Simulation summary

Task: estimate the HSE06 on r2SCAN geometries result for a Ga atom (bonded to 4 O; 3.68 Å from the defect) at interstitial H (charge -1; as a hydroxyl; nearest metals Ga at 2.5 Å, Zn at 2.6 Å, Zn at 2.7 Å, Ga at 2.7 Å and Ga at 3.6 Å) in amorphous oxide of Ga and Zn in the atomic ratio 1:1 (remark: such values missed their lab check; a learned potential made the glass; metals trap two of the electrons; includes a lasting rearrangement of the glass; the sign means little, as η is near 1).
Answer: quadrupole coupling C_Q of ⁷¹Ga 10.2 MHz

Q: What does HSE06 on r2SCAN geometries give for a Ga atom (bonded to 4 O; 3.85 Å from the defect) at an O vacancy (charge +2; the missing O was bonded to 2 In and 1 Ga; nearest metals In at 2.5 Å, Ga at 2.6 Å, In at 2.6 Å, In at 3.2 Å and In at 3.5 Å) in amorphous oxide with a metal composition of In:Ga:Zn = 4:1:1 (remark: such values missed their lab check; a learned potential made the glass)?
A: The quadrupole coupling C_Q of ⁷¹Ga is 16.0 MHz.

Task: estimate the LAK on r2SCAN geometries result for a Ga atom (bonded to 5 O; 3.38 Å from the defect) at interstitial H (charge -1; as H on metal; nearest metals Zn at 1.7 Å, Ga at 1.9 Å, Zn at 2.4 Å, Ga at 2.5 Å and In at 3.4 Å) in amorphous oxide with a metal composition of In:Ga:Zn = 1:2:1 (remark: such values missed their lab check; a learned potential made the glass; usually not the lowest form at this charge).
Answer: quadrupole coupling C_Q of ⁷¹Ga 17.3 MHz

Task: estimate the HSE06 on r2SCAN geometries result for a Ga atom (bonded to 4 O; 2.43 Å from the defect) at interstitial H (charge -1; as a hydroxyl; nearest metals Ga at 2.4 Å, Zn at 2.5 Å, Zn at 2.6 Å, Zn at 2.6 Å and Ga at 2.7 Å) in amorphous oxide of Ga and Zn in the atomic ratio 2:1 (remark: such values missed their lab check; a learned potential made the glass; metals trap two of the electrons; includes a lasting rearrangement of the glass).
Answer: quadrupole coupling C_Q of ⁷¹Ga 12.4 MHz